{"formula": "MgCdZn₂O₄ (magnesium cadmium zinc oxide)", "sg": "I4̄2m, tetragonal", "case": "point defect V_Cd[0], calculated in a cell of 32 atoms", "xc": "TASK", "net μ_spin per cell [μB]": 2, "maximum spin magnetic moment on a single atom [μB]": 0.435}
{"formula": "Cd₈S₇Se", "sg": "Pmm2, orthorhombic", "case": "point defect Cu_Cd (site 2 of 6), on 1 of 16 sublattice sites", "xc": "HLE16", "net μ_spin per cell [μB]": 0.999, "maximum spin magnetic moment on a single atom [μB]": 0.247}
{"formula": "FeIn2S4", "sg": "I-42m", "case": "neutral Fe vacancy, 35-atom cell", "xc": "r²SCAN+rVV10", "net μ_spin per cell [μB]": 18, "maximum spin magnetic moment on a single atom [μB]": 3.587}
{"formula": "1T-PtS₂", "sg": "P3̄m1, trigonal", "case": "point defect Nb_Pt, on 1 of 9 sublattice sites", "xc": "DFT-LDA", "remark": "doubtful", "net μ_spin per cell [μB]": 0.325, "maximum spin magnetic moment on a single atom [μB]": 0.086}
{"formula": "Fe₃Al₂Si₃ (iron aluminum silicide)", "sg": "P1̄, triclinic", "case": "point defect W_Al (15-fold site), on 1 of 8 sublattice sites", "xc": "optB86b-vdW", "remark": "doubtful: the moment doesn't fit the electron count, so bands are partly filled on this k-mesh", "net μ_spin per cell [μB]": 1.297, "maximum spin magnetic moment on a single atom [μB]": 0.305}
{"formula": "BaUO₄ (barium uranium oxide)", "sg": "Pbcm, orthorhombic", "case": "point defect Fᵢ[0], calculated in a cell of 24 atoms", "xc": "PBEsol+U", "net μ_spin per cell [μB]": 1, "maximum spin magnetic moment on a single atom [μB]": 0.590}
{"formula": "MnGaGe (manganese gallium germanide)", "sg": "P4/nmm, tetragonal", "case": "point defect In_Ge, on 1 of 8 sublattice sites", "xc": "DFT (PBEsol)", "remark": "doubtful", "net μ_spin per cell [μB]": 14.64}
{"formula": "Ca₂Ta₂O₇ (calcium tantalum oxide)", "sg": "Fd3̄m, cubic", "case": "point defect Pt_Ta, on 1 of 8 sublattice sites", "xc": "v2-sregTM", "net μ_spin per cell [μB]": 1.004, "maximum spin magnetic moment on a single atom [μB]": 0.146}